DFT results

Formula & System & Theory & Bond length from Fe to the ligand's phenolic O [Å] \\
\hline
[Fe(C$_6$H$_4$O$_2$)$_2$]²⁻(aq) & square planar, quintet, ligand bound by 4 phenolic O; ligand, in any protonation state: catecholate & B3LYP-D4/C-PCM with no outer waters & 2.017 \\